Calculated properties

wurtzite AlN [P63mc], S on N's site next to a vacancy of Al, net spin 2 μB at charge 0 and 1 μB at charge -1, in a metastable form at charge -1
functional: HISS
mass-weighted displacement ΔQ between charge states 0 and -1: 1.23 amu^½ Å
maximum atomic displacement between charge states 0 and -1: 0.12 Å

α-quartz SiO2 [P3221], phosphorus–vacancy defect pair (P_Si–V_Si), net spin moment: 1 μB for charge -2, 0 μB for charge -3, metastable defect configuration for charge -3
functional: HSE06
remark: one charge is never the lowest (negative U); an unsure charge correction
mass-weighted displacement ΔQ between charge states -2 and -3: 7.16 amu^½ Å
maximum atomic displacement between charge states -2 and -3: 1.15 Å

hexagonal GaN, aluminum–iron defect pair (Al_Ga–Fe_Ga), spin state with total moment 5 μB for defect charge 0 and 4 μB for defect charge -1
functional: r²SCAN
remark: one charge would lose its carrier to a band
mass-weighted displacement ΔQ between charge states 0 and -1: 0.87 amu^½ Å
maximum atomic displacement between charge states 0 and -1: 0.08 Å

N_O near the interface of the SiO2-capped polar faces of Al0.25Ga0.75N, 1.2 Å into amorphous SiO2 from interface 2 (N face, (000-1), of Al0.25Ga0.75N), site bonded to 2 Si
functional: HSE06
remark: one site in one model; a metastable level; includes a wider rearrangement of the stack; not converged with the cell's size; this method missed its lab check; includes rebonding
mass-weighted displacement ΔQ between charge states +1 and 0: 11.5 amu^½ Å